HfGeO4 (I41/a), Nb substituting for Hf, 1 in 4; GGA-PBEsol; total spin magnetic moment of the cell 1 μ_B; maximum site-projected spin moment 0.716 μ_B
double perovskite Ba2MgWO6 (Fm-3m), neutral Mg interstitial, 30-atom cell; r²SCAN (remark: doubtful); total spin magnetic moment of the cell 2 μ_B; maximum site-projected spin moment 0.772 μ_B
zinc-blende AlAs (F-43m), Ge substituting for As, 1 in 27; HSEsol (remark: doubtful); total spin magnetic moment of the cell 1 μ_B
monoclinic hafnium(IV) oxide, N_O defect (4-fold site), 1 in 16; r²SCAN; total spin magnetic moment of the cell 1 μ_B; maximum site-projected spin moment 0.502 μ_B
M-yttrium orthotantalate, Zr_Y defect, 1 in 4; r²SCAN+rVV10; total spin magnetic moment of the cell 1 μ_B
MgPbO3 (R3c), Cu_Mg defect, 1 in 8; GGA-PBEsol; total spin magnetic moment of the cell 1.074 μ_B; maximum site-projected spin moment 0.683 μ_B
alpha-LiH2N (I-4), neutral H vacancy (site 1 of 2), 32-atom cell; GGA-PBEsol; total spin magnetic moment of the cell 1 μ_B
Al2PCl2Br (P2/m), Zr substituting for Al (next to 2 Br, 1 Cl and 1 P), 1 in 8; GGA-PBEsol; total spin magnetic moment of the cell 0.999 μ_B; maximum site-projected spin moment 0.558 μ_B